Crystal, Space group, Case, Method, Remark, Result
tetragonal GaZn2AgTe4, I-42m, -, MACE-MPA-0 (machine-learned potential), -, formation enthalpy -0.40 eV atom⁻¹
BaLuPd2Ga2, P-3m1, -, r2SCAN+SOC, -, cell volume per atom 22.9 Å³/atom
orthorhombic ordered In0.8Al0.2Sb0.2P0.8, Imm2, -, PBEsol, -, Vickers hardness predicted by an empirical model 4.766 GPa; longitudinal sound speed in the polycrystalline material 4.754 km/s; S-wave velocity of the polycrystalline material 2.596 km/s; Debye temperature ΘD from the average sound velocity 291.1 K
cubic KSbF6, Fm-3m, -, HSE06+BSE, -, electron–hole binding energy of the lowest direct excitonic state 4.523 eV; energy of the lowest optically active exciton 4.441 eV; refractive index at λ = 589 nm from the Bethe–Salpeter equation 1.357
tetragonal Ga2CdSe4, P-42m, -, LDA, -, frequency of the lowest Γ-point optical mode (negative values denote imaginary frequencies) 59.82 cm^-1
Cd6Te5Se, Cm, -, PBEsol, without LO-TO splitting, highest phonon wavenumber at q = 0 (without LO–TO splitting) 175 cm^-1
YCo2P2, I4/mmm, -1.6% biaxial strain in the (100) plane, HSE06, -, cell volume per atom 13.3 Å³/atom
trigonal HfMoTiC3, P3m1, -, optB88-vdW, -, formation enthalpy -0.20 eV atom⁻¹
monoclinic InKRb2Br4, P2/m, -, r²SCAN, -, electron effective mass m* 0.59 mₑ
CuAl2AsS2, I-4m2, -, PBEsol, without LO-TO splitting, highest phonon wavenumber at q = 0 (without LO–TO splitting) 447 cm^-1
orthorhombic Nb5Zr, Cmmm, external pressure of 7.5 GPa, HISS, -, density of electronic states g(E) within roughly 0.2 eV on either side of the Fermi level 1.010 states/eV per atom
tetragonal AlZnIr2, I4/mmm, -, HSE06, -, cell volume per atom 13.4 Å³/atom
monoclinic Li3Fr2Cl5, C2/m, -, PET-MAD-S 1.6 (machine-learned potential), -, Voigt–Reuss–Hill shear modulus 9.58 GPa; isotropic Young's modulus in the Voigt–Reuss–Hill (VRH) scheme 24.40 GPa; Hill-averaged Poisson ratio 0.274; longitudinal sound speed in the polycrystalline material 2.832 km/s; S-wave velocity of the polycrystalline material 1.580 km/s; Debye temperature ΘD from the average sound velocity 172.7 K
orthorhombic WHfV2S8, Pmm2, fixed V2TiWS8 cell, rVV10, -, magnetic moment per atom 0.12 μB per atom
TiFe3CoAu, R3m, -, PBEsol, doubtful, energy relative to the composition-weighted average of TiCo4Au and TiFe4Au in their F-43m forms -22.92 meV/atom; Hill-averaged Poisson ratio 0.281; longitudinal sound speed in the polycrystalline material 5.648 km/s; S-wave velocity of the polycrystalline material 3.117 km/s; Debye temperature ΘD from the average sound velocity 447.1 K
tetragonal Rh2HfLa, P4/mmm, -, r²SCAN, -, density of electronic states g(E) within roughly 0.2 eV on either side of the Fermi level 0.755 states/eV per atom; avg. Fermi velocity vF 3.431 10⁵ m/s; Drude plasma energy ħω_p averaged over directions 4.537 eV; free-carrier plasma energy in the ab plane 4.489 eV; unscreened plasma frequency along c 4.630 eV; orientation-averaged ρλ product 11.14 10⁻¹⁶ Ω m²